Simulation summary

* GaTeBr3Cl4 (space group P213): r2SCAN+D4 ⁷⁹Br NQR frequency 238.4 MHz
* GaTeBr (space group Pnnm): r2SCAN+D4 ⁷⁹Br NQR frequency 147.3 MHz